Task: estimate the DFT-r2SCAN result for a regular Si atom (as a self-trapping site) near the interface of monoclinic HfO2(001) on amorphous SiO2 (0.6 Å into the amorphous SiO2 from interface 1, at a site bonded to 4 O, Fermi level at the VBM of monoclinic HfO2) (remark: one site in one model; not checked against measurements).
Answer: formation energy of the 0 charge state from the as-built neutral site 0.00 eV